First-principles data

According to PET-OMat-S+D3(BJ) (machine-learned potential), CsTlClI [P4mm] has an elastic constant C44 of 0.37 GPa and a Poisson's ratio (Hill average) of 0.366.
According to MACE-MPA-0 (machine-learned potential), FeCoO2 [P4/mmm] (remark: not the ground state) has an elastic constant C44 of 82.88 GPa and a Poisson's ratio (Hill average) of 0.331.
According to DFT (PBEsol), MgTiNi2Bi2 [R3m] has an elastic constant C44 of 53.70 GPa.
At the PET-OMat-S (machine-learned potential) level, PbSnSSe [R3m] shows an elastic constant C44 of 14.08 GPa, a Poisson's ratio (Hill average) of 0.327, a longitudinal speed of sound in a polycrystal of 2.946 km/s, a transverse speed of sound in a polycrystal of 1.495 km/s and an elastic Debye temperature of 165.3 K.
According to DFT (PBEsol), ordered Hg0.5Zn0.5Se [P6_3mc] has an elastic constant C44 of 17.40 GPa, a Poisson's ratio (Hill average) of 0.349, a longitudinal speed of sound in a polycrystal of 3.441 km/s, a transverse speed of sound in a polycrystal of 1.657 km/s and an elastic Debye temperature of 188.4 K.
According to DFT (PBE), ZnAlInSe4 [I-4] has an elastic constant C44 of 24.68 GPa, a highest zone-centre vibration of the computed cell of 346.9 cm⁻¹, an energy of mixing from ZnIn2Se4 and ZnAl2Se4 in the I-4 structure of 1.879 meV/atom, a Poisson's ratio (Hill average) of 0.253, a longitudinal speed of sound in a polycrystal of 3.581 km/s and a transverse speed of sound in a polycrystal of 2.059 km/s.
According to MACE-MPA-0 (machine-learned potential), Ta2WRu [P4/mmm] has an elastic constant C44 of 104.4 GPa, a Poisson's ratio (Hill average) of 0.321, a longitudinal speed of sound in a polycrystal of 5.211 km/s, a transverse speed of sound in a polycrystal of 2.677 km/s and an elastic Debye temperature of 350.3 K.
According to PET-OMat-S (machine-learned potential), GeC3 [P-4m2] has an elastic constant C44 of 228.3 GPa.
At the SevenNet-l3i5 (machine-learned potential) level, Ga5BiAl2O12 [R3] shows an elastic constant C44 of 59.74 GPa, a highest zone-centre vibration of the computed cell of 696.5 cm⁻¹, a Poisson's ratio (Hill average) of 0.315, a longitudinal speed of sound in a polycrystal of 6.388 km/s, a transverse speed of sound in a polycrystal of 3.319 km/s and an elastic Debye temperature of 505.8 K.
At the PET-OMat-S (machine-learned potential) level, ZnSiCS [R3m] shows an elastic constant C44 of 71.15 GPa, a Poisson's ratio (Hill average) of 0.213, a longitudinal speed of sound in a polycrystal of 7.782 km/s, a transverse speed of sound in a polycrystal of 4.700 km/s and an elastic Debye temperature of 638.2 K.
At the PET-OMat-S (machine-learned potential) level, Mg2HgZn2Te5 [R3m] shows an elastic constant C44 of 12.76 GPa.
According to MACE-MPA-0 (machine-learned potential), In7Bi [P-6m2] has an elastic constant C44 of 1.43 GPa and a Poisson's ratio (Hill average) of 0.468.
According to PET-OMat-S (machine-learned potential), HfCo2Si [P4/mmm] has an elastic constant C44 of 71.28 GPa, a Poisson's ratio (Hill average) of 0.340, a longitudinal speed of sound in a polycrystal of 5.088 km/s, a transverse speed of sound in a polycrystal of 2.508 km/s and an elastic Debye temperature of 357.1 K.
According to DFT (PBE), GaAl2AsSb2 [P3m1] has an elastic constant C44 of 28.09 GPa, a Poisson's ratio (Hill average) of 0.249, a Vickers hardness (empirical estimate) of 4.737 GPa, a longitudinal speed of sound in a polycrystal of 4.620 km/s, a transverse speed of sound in a polycrystal of 2.672 km/s and an elastic Debye temperature of 291.3 K.
According to PET-OMat-S+D3(BJ) (machine-learned potential), alpha-PbO [P4/nmm] has an elastic constant C44 of 13.89 GPa.
According to Stillinger-Weber (force field), HgZnSeS [P3m1] has an elastic constant C44 of 25.21 GPa, a Poisson's ratio (Hill average) of 0.335, a longitudinal speed of sound in a polycrystal of 3.942 km/s, a transverse speed of sound in a polycrystal of 1.965 km/s and an elastic Debye temperature of 228.3 K.
According to Stillinger-Weber (force field), Cd3HgZnTe5 [R3m] has an elastic constant C44 of 16.13 GPa.
At the PET-OMAD-S (machine-learned potential) level, Ti2TaW3 [P3m1] shows an elastic constant C44 of 62.42 GPa, a Poisson's ratio (Hill average) of 0.366, a longitudinal speed of sound in a polycrystal of 4.389 km/s, a transverse speed of sound in a polycrystal of 2.018 km/s and an elastic Debye temperature of 268.7 K.
According to DFT (PBEsol), K3BiO3 [P2_13] has an elastic constant C44 of 10.54 GPa and a Poisson's ratio (Hill average) of 0.284.
According to revPBE+D3(BJ), CsLiBrCl [P4/nmm] has an elastic constant C44 of 4.51 GPa, a highest zone-centre vibration of the computed cell of 398.1 cm⁻¹, an energy of mixing from CsLiBr2 and CsLiCl2 in the P4/nmm structure of 8.110 meV/atom and a Poisson's ratio (Hill average) of 0.297.
According to PET-MAD-S 1.6 (machine-learned potential), ordered Hg0.5Zn0.5S [P3m1] has an elastic constant C44 of 17.05 GPa, a Poisson's ratio (Hill average) of 0.355, a longitudinal speed of sound in a polycrystal of 3.846 km/s, a transverse speed of sound in a polycrystal of 1.825 km/s and an elastic Debye temperature of 216.0 K.
At the EAM (force field) level, WMo6 [R-3] shows an elastic constant C44 of 136.8 GPa, a Poisson's ratio (Hill average) of 0.298, a longitudinal speed of sound in a polycrystal of 6.258 km/s, a transverse speed of sound in a polycrystal of 3.358 km/s and an elastic Debye temperature of 445.9 K.
At the PET-OMat-S+D3(BJ) (machine-learned potential) level, HgZn2Te3 [P3m1] shows an elastic constant C44 of 15.91 GPa.
At the MACE-MPA-0 (machine-learned potential) level, MnNi3Al4 [P4/mmm] shows an elastic constant C44 of 117.4 GPa and a Poisson's ratio (Hill average) of 0.300.